Calculated properties

Within DD-r2SCAN, Lu on Hf's site next to S on O's site in monoclinic HfO2 in P21/c (in its lowest form at each charge) (remark: not checked against measurements) is found to have a lowest principal value of the force dipole tensor at defect charge q = +1, Fermi level at the top of the valence band (positive when it dilates the crystal) of 13.3 eV, an elastic dipole tensor, middle principal component, q = +1, E_F at VBM, positive if the defect expands the lattice of 18.8 eV and an elastic dipole tensor, max. principal value (q = +1, E_F at VBM, > 0 for expansion) of 26.2 eV.
a gas-phase ligand-exchange intermediate (reactants TiF4 + TiCl4, products TiClF3 + TiCl3F) (singlet state, after bond formation but before bond cleavage) was studied in ωB97M-V//ωB97X-D3(BJ) (remark: not checked against measurements), where its enthalpy minus the summed enthalpies of the isolated reactants, all at 298 K equals -8.4 kJ mol⁻¹.
Tc on Ga's site in wurtzite GaN in P63mc (charge +2, spin 1, about C3v symmetry, nucleus: Ga with 4 N at 1.94 to 1.95 Å, 5.24 Å from the atom with the most spin) was studied in HSE06, where its e²qQ/h for ⁶⁹Ga equals -1.91 MHz, its quadrupolar asymmetry parameter η_Q equals 0.00 and its Voronoi spin population of the atom equals 0.000 electrons.
Within r2SCAN, lanthanum diffusing by the vacancy mechanism in tungsten in Pm-3n, cubic (W-site substitutional–vacancy pair, vacancy also on the W site) (remark: this method missed its lab check on differences between solutes) is found to have an intrinsic diffusion activation energy (equilibrium vacancies) of 5.33 eV and an activation energy for diffusion with a frozen-in vacancy concentration of 1.56 eV.